r2SCAN meta-GGA gives tetragonal strontium copper aluminum nitride (SrCuAlN) (P4/nmm) a cell volume per atom of 17 Å³ per atom.
r2SCAN meta-GGA predicts that a cobalt dopant on a rhodium site (Co_Rh) (14-fold site) in tetragonal intermetallic Rh₃NiAl₄ (P4/mmm) (sublattice concentration 1/12) has a substitution energy of 1.4 eV.